DFT results

| crystal | symmetry | system | functional | volume [Å³ per atom] |
|---|---|---|---|---|
| Rb2ZnSe2 | Ibam, orthorhombic | - | MACE-MPA-0+D3(BJ) (machine-learned potential) | 31.3 |
| MgInBr2Cl | P4/mmm, tetragonal | ε_[110] = +2%, uniaxial | LAK | 28.8 |
| LuScAs2O8 | I-4m2, tetragonal | - | HSE06 | 12.1 |
| Rb3NbSeTe3 | R3m, rhombohedral | (0001)-plane biaxial strain: -2.4% | PET-MAD-S 1.6 (machine-learned potential) | 40.7 |
| TiGeTe | P4/nmm, tetragonal | - | HISS | 18.8 |
| GaAl3SbAs3 | R3m, rhombohedral | ε_[1-100] = -3.6%, uniaxial | SCAN+rVV10 | 23.7 |
| Cs2RbIrH6 | Fm-3m, cubic | - | BEEF-vdW | 18.9 |
| SrCaCdGa | F-43m, cubic | - | OFR2 | 27.4 |
| In3AlP3As | R3m, rhombohedral | - | r2SCAN+D3(BJ)-ATM | 24.7 |
| YPdZnGe2 | I-4m2, tetragonal | - | r2SCAN+SOC | 18.0 |
| TaMo2N3 | Amm2, orthorhombic | - | GGA-PBEsol | 10.1 |
| D022 VAl3 | I4/mmm | +1.6% uniaxial strain along [100] | TM | 14.5 |
| CsKH2I4 | I422 | at 0.5 GPa | CHGNet 0.3.0 (machine-learned potential) | 37.8 |
| GaBNAs | P-6m2, hexagonal | (0001)-plane biaxial strain: -2% | HSE06+D3 | 16.0 |
| Nb4Ge3Sn | Pm | - | r2SCAN+SOC | 19.4 |
| Mg2Cd2STe3 | Cm, monoclinic | (001)-plane biaxial strain: -1.2% | GGA-PBEsol | 30.6 |
| Pb7SnTe8 | P4/mmm, tetragonal | - | GGA-PBEsol | 33.1 |
| YLuO3 | Pnma, orthorhombic | (001)-plane biaxial strain: +4.5% | GGA-PBEsol | 14.0 |
| NbRuMo2 | Imm2, orthorhombic | - | GGA-PBEsol | 15.4 |
| PdAuZn | Cm, monoclinic | (001)-plane biaxial strain: -1.5% | LDA | 14.3 |
| Li3PTeSe3 | Cm, monoclinic | - | HSE06 | 24.5 |
| Ba2Mn2FeCoP4 | C222, orthorhombic | under an applied pressure of 3 GPa | r2SCAN+SOC | 17.4 |
| La3ScS6 | P3m1, trigonal | - | SCAN0 | 24.9 |
| AuPd4 | I4/mmm, tetragonal | - | MS-B86bl | 15.3 |